[transition-state theory on r²SCAN+rVV10] non-crystalline Si4O5N2, reaction Si-O + HF → Si-F + H-O of one molecule with one Si-O bond, at one 1.61 Å bond picked as typical, with the attacked Si bonded to 2 O and 2 N, and the leaving O to 2 Si at an angle of 167° to the bond (remark: not checked against measurements; a learned potential made the glass; other bonds change too; may be several orders of magnitude too high; a higher saddle may lie on the way; no tunnelling or back reaction): log10 of the rate constant in s⁻¹ (once the molecule is beside the bond, 25 °C) = -12.0, log10 of the rate per bond in s⁻¹ (in equilibrium with the gas at 1 bar, 25 °C) = -12.6
[transition-state theory on r²SCAN+rVV10] Si28B24N54C8H10 model of amorphous SiBCN with 8 at.% hydrogen, reaction Si-N + H2 → Si-H + H-N of one molecule with one Si-N bond, at one 1.74 Å bond picked as typical, with the attacked Si bonded to 4 N, and the leaving N to 1 B and 2 Si at angles of 116° and 121° to the bond (remark: not checked against measurements; the glass is a bond-switching model; other bonds change too; this glass's gap and easiest reactions may be those of defects; the attacked bond doesn't fully break; no tunnelling or back reaction): log10 of the rate constant in s⁻¹ (once the molecule is beside the bond, 400 °C) = -1.2, log10 of the rate per bond in s⁻¹ (in equilibrium with the gas at 1 bar, 400 °C) = -10.8, log10 of the rate constant in s⁻¹ (once the molecule is beside the bond, 900 °C) = 4.3, log10 of the rate per bond in s⁻¹ (in equilibrium with the gas at 1 bar, 900 °C) = -3.5